DFT results

MoOF3 (Cm); r2SCAN+U+rVV10; critical temperature for antiferromagnetic order 58 K; mean-field estimate of the ordering temperature 117 K; Curie-Weiss temperature θCW -114 K; bandwidth of the spin-wave dispersion 31 meV; speed of the fastest magnons 22 km s⁻¹; minimum magnon velocity v_min 1.9 km s⁻¹
Y2FeIr3P4 (P-4m2); r2SCAN meta-GGA; net magnetization 0.0 μB per atom